[transition-state theory on optB88-vdW//r2SCAN+rVV10] bare Ru(0001), reaction [C2H5S]* + Hf(NMe2)4 → NMe2* + [C2H5S]Hf(NMe2)3 (Hf(NMe2)4 = tetrakis(dimethylamido)hafnium) at a full inhibitor layer of ethanethiol (bound by EtSH → C2H5S* + ½ H2; 6.3 per nm²), 1.57 nm² cell, gas at 10 Pa (remark: not checked against measurements; an inhibitor lifts off the surface, over an unknown barrier; from a constrained structure, not a true saddle; the final products' energy is unknown; with estimated vibrations): log10 of the net rate per site in s⁻¹, ignoring competing reactions (150 °C) = -50.5, log10 of the net rate per site in s⁻¹, ignoring competing reactions (250 °C) = -42.1, log10 of the net rate per site in s⁻¹, ignoring competing reactions (350 °C) = -36.4